Computed values

ordered Ga₀.₈Al₀.₂As (Imm2, orthorhombic), (100) slab, 4.0 Å film by HSE06@PBE → theoretical smallest valence-to-conduction band gap at the same k-point 2.350 eV; vs experiment: Ga0.8Al0.2As (alloy, F-43m): band gap = 1.76 eV (film, low temperature, -400 mV bias, photocurrent onset)